Ga2O3 (amorphous), one H2 molecule, guest in the most stable position of one cell, its centre 2.41 Å from the nearest atom of the empty glass, nearest guest–host pair H–O at 2.16 Å; r2SCAN+rVV10 (remark: not checked against measurements; a learned potential made the glass; for the intact gas, which may also react with the glass); solution energy (from the free gas, negative if bound) 0.06 eV; zero-point correction to the solution energy 0.13 eV
Ta4N3 (space group I4/mmm), interstitial Cu, an ordered alloy; optB86b-vdW on r2SCAN geometries (remark: not checked against measurements); solution energy (against bulk Cu) 3.18 eV
interstitial Cu in porous organosilicate glass (SiCOH) (methyl:Si ratio 2:3), net charge -1, Fermi energy at midgap, cell average over ground-state sites; PBEsol on r2SCAN geometries (remark: not checked against measurements; the glass is a bond-switching model); solution energy (against bulk Cu) 4.11 eV; solution energy (against a free Cu atom) 0.03 eV
C1 Mo1 (space group P-6m2, no. 187), carbon-site aluminum, Δμi ≤ 0 and vacancy E_f ≥ 0 as the only bounds on the rich limits, no limits from other compounds; RPBE on r2SCAN geometries (remark: not checked against measurements); solution energy (Mo-rich, Al from bulk Al) 4.82 eV; solution energy (C-rich, Al from bulk Al) 5.19 eV
N1 Ti1 (space group Fm-3m, no. 225), oxygen interstitial, lowest-energy site, O coordinated by 4 Ti and 4 N, relative to gas-phase O2; PBEsol on rescaled r2SCAN geometries (remark: not checked against measurements); solution energy (without zero-point energy) 2.22 eV; solution energy (with zero-point energy from r2SCAN) 2.30 eV
a-Si:H with 10 at.% H (H12Si108 model), one Ne atom, guest in the most stable position of one cell, its centre 2.6 Å from the nearest atom of the empty glass, nearest guest–host pair Ne–H at 2.62 Å; rev-vdW-DF2 on r2SCAN+rVV10 geometries (remark: not checked against measurements; a learned potential made the glass); solution energy (from the free gas, negative if bound) -0.11 eV
densified a-SiO2, one N2 molecule, guest in the most stable position of one cell, its centre 2.56 Å from the nearest atom of the empty glass, nearest guest–host pair N–O at 2.74 Å; r2SCAN+rVV10 (remark: not checked against measurements; the glass is a bond-switching model); solution energy (from the free gas, negative if bound) -0.02 eV; zero-point correction to the solution energy 0.05 eV
bridged organosilica glass (SiCOH) with 25% CH2 and 75% O bridges (simulated as Si32C16O48H32), one triplet O2 molecule, guest in the most stable position of one cell, its centre 2.33 Å from the nearest atom of the empty glass, nearest guest–host pair O–H at 2.52 Å; PBE0-D3(BJ) on r2SCAN+rVV10 geometries (remark: not checked against measurements; the glass is a bond-switching model; the search can miss sites where the gas takes an electron or reacts); solution energy (from the free gas, negative if bound) -0.15 eV
TiSi2 (space group Fddd), Li on Ti's site; PBEsol on r2SCAN geometries (remark: not checked against measurements); solution energy (against bulk Li and bulk Ti) 2.77 eV
Co1 Si2 (space group Fm-3m, no. 225), cobalt-site titanium; RPBE on r2SCAN geometries (remark: not checked against measurements); solution energy (against bulk Ti and bulk Co) 2.08 eV
Al3Sc (space group Pm-3m), H trapped at a vacancy of Al, H next to 1 Al and 2 Sc, including the vacancy's formation, H taken from H2 gas, removed Al referred to the pure element; r2SCAN+rVV10 on rescaled r2SCAN geometries (remark: not checked against measurements); solution energy (without zero-point energy) 1.62 eV; solution energy (with zero-point energy from r2SCAN) 1.64 eV
a-SiC:H with 42 at.% H (modeled as Si40C44H60), one Ar atom, guest in the most stable position of one cell, its centre 2.85 Å from the nearest atom of the empty glass, nearest guest–host pair Ar–H at 2.86 Å; PBE0-D3(BJ) on r2SCAN+rVV10 geometries (remark: not checked against measurements; the glass is a bond-switching model); solution energy (from the free gas, negative if bound) -0.27 eV
Ir1 O2 (space group P4_2/mnm, no. 136), bound F–vacancy pair, with the vacancy on the O site,, F adjacent to 3 Ir and 1 O, including the cost of creating the vacancy, HF as F source with H2 as by-product, elemental reservoir for the removed O; r2SCAN meta-GGA (remark: not checked against measurements); solution energy (without zero-point energy) 2.86 eV; solution energy (with zero-point energy) 2.82 eV
W (space group Im-3m, no. 229), fluorine interstitial, most favorable position, F 4-fold coordinated by W, with respect to F in gaseous F2; RPBE on rescaled r2SCAN geometries (remark: not checked against measurements); solution energy (without zero-point energy) 3.30 eV; solution energy (with zero-point energy from r2SCAN) 3.37 eV
NbAl3 (space group I4/mmm), interstitial F, most stable site, F next to 2 Al and 1 Nb, F taken from F2 gas; RPBE on rescaled r2SCAN geometries (remark: not checked against measurements); solution energy (without zero-point energy) -0.21 eV; solution energy (with zero-point energy from r2SCAN) -0.17 eV
densified glassy SiO2 with a single Zn interstitial, q = 0, average of the lowest-energy sites of the cells; HSE06 on r2SCAN geometries (remark: not checked against measurements; the glass is a bond-switching model); solution energy (against a free Zn atom) 0.42 eV
RuAl (space group Pm-3m), interstitial C, most stable site, C next to 2 Al and 4 Ru, C taken from diamond; PBEsol on rescaled r2SCAN geometries (remark: not checked against measurements); solution energy (without zero-point energy) 1.22 eV
Ru1 Si1 (space group Pm-3m, no. 221), chlorine interstitial, lowest-energy site, Cl coordinated by 2 Si and 4 Ru, relative to gas-phase Cl2; PBEsol on rescaled r2SCAN geometries (remark: not checked against measurements; the small cell strains the interstitial, raising its energy); solution energy (without zero-point energy) 8.45 eV; solution energy (with zero-point energy from r2SCAN) 8.49 eV
Cu (space group Fm-3m, no. 225), phosphorus interstitial, ground-state site, P source gas: P2; r2SCAN+rVV10 on rescaled r2SCAN geometries (remark: not checked against measurements); solution energy (without zero-point energy) 1.41 eV; solution energy (with zero-point energy from r2SCAN) 1.45 eV
an extra Al atom in amorphous Ta3N5, charge +3, Fermi level at mid-gap, mean over cells' lowest sites; r2SCAN+rVV10 on r2SCAN geometries (remark: not checked against measurements; a learned potential made the glass); solution energy (against bulk Al) -4.08 eV; solution energy (against a free Al atom) -7.82 eV
rhodium interstitial in amorphous Ti42Si8N50, inserted into the largest voids, then relaxed, average over sites; r2SCAN meta-GGA (remark: not checked against measurements; a learned potential made the glass); solution energy (against bulk Rh) 0.21 eV
zirconium interstitial in amorphous W2N, inserted into the largest voids, then relaxed, average over sites; PBEsol on r2SCAN geometries (remark: not checked against measurements; a learned potential made the glass); solution energy (against bulk Zr) -1.70 eV
an extra La atom in amorphous SiO2, charge +3, Fermi level at mid-gap, mean over cells' lowest sites; r2SCAN meta-GGA (remark: not checked against measurements; a learned potential made the glass); solution energy (against bulk La) -0.10 eV; solution energy (against a free La atom) -4.03 eV
extra Ga atom in organosilicate glass (SiCOH) with one methyl group to three Si, net charge +2, Fermi energy at midgap, cell average over ground-state sites; PBEsol on r2SCAN geometries (remark: not checked against measurements; the glass is a bond-switching model); solution energy (against bulk Ga) 4.54 eV; solution energy (against a free Ga atom) 1.47 eV
amorphous SiOC (9 at.% C, no H, modeled as Si42C10O64), one CH4 molecule, guest in the most stable position of one cell, its centre 3.44 Å from the nearest atom of the empty glass, nearest guest–host pair H–O at 2.61 Å; rev-vdW-DF2 on r2SCAN+rVV10 geometries (remark: not checked against measurements; the glass is a bond-switching model); solution energy (from the free gas, negative if bound) -0.34 eV
an extra Cu atom in amorphous ZnSnO3, charge -1, Fermi level at mid-gap, mean over cells' lowest sites; r2SCAN+rVV10 on r2SCAN geometries (remark: not checked against measurements; a learned potential made the glass; charge or spin leaves the guest in some cells); solution energy (against bulk Cu) 0.85 eV; solution energy (against a free Cu atom) -3.29 eV
amorphous Si3N4, one H2 molecule, at one cell's lowest site, centred 2.47 Å from the nearest atom of the undisturbed glass, closest contact H to Si 2.44 Å; r2SCAN+rVV10 (remark: not checked against measurements; a learned potential made the glass; for the intact gas, which may also react with the glass); solution energy (from the free gas, negative if bound) -0.01 eV; zero-point correction to the solution energy 0.12 eV
low-k organosilicate glass (SiCOH) with a 1:3 CH3:Si ratio (Si30C10O55H30 supercell), one Cl2 molecule, guest in the most stable position of one cell, its centre 2.6 Å from the nearest atom of the empty glass, nearest guest–host pair Cl–H at 2.91 Å; PBE0-D3(BJ) on r2SCAN+rVV10 geometries (remark: not checked against measurements; the glass is a bond-switching model); solution energy (from the free gas, negative if bound) -0.49 eV
Zr2Al2O7 (amorphous), one He atom, guest in the most stable position of one cell, its centre 2.19 Å from the nearest atom of the empty glass, nearest guest–host pair He–O at 2.30 Å; r2SCAN on r2SCAN+rVV10 geometries (remark: not checked against measurements; a learned potential made the glass); solution energy (from the free gas, negative if bound) 0.56 eV
extra In atom in amorphous sp²-bonded BN, net charge +3, Fermi energy at midgap, cell average over ground-state sites; DD-PBE0 on r2SCAN geometries (remark: not checked against measurements; the glass is a bond-switching model; the glass settled further in some cells; charge or spin leaves the guest in some cells; an electronic state is unsure; this method may prefer other sites); solution energy (against a free In atom) 2.04 eV
Ag (space group Fm-3m, no. 225), F–vacancy complex, F coordinated by 12 Ag, vacancy formation energy included, F referenced to gas-phase F2; r2SCAN meta-GGA (remark: not checked against measurements; it has a very soft mode at the vacancy, so its vibrations are rough); solution energy (with zero-point energy) -1.75 eV
extra Ru atom in amorphous sp²-bonded BN, net charge -1, Fermi energy at midgap, cell average over ground-state sites; r2SCAN+rVV10 on r2SCAN geometries (remark: not checked against measurements; the glass is a bond-switching model; the glass settled further in some cells); solution energy (against bulk Ru) 2.75 eV; solution energy (against a free Ru atom) -3.92 eV